First-principles data

## In2Ga6AsSb7 in Cm, neutral Sb vacancy (site 1 of 7), 48-atom cell, from the pure elements
GGA-PBEsol results
remark: doubtful
energy of formation: 2.6 eV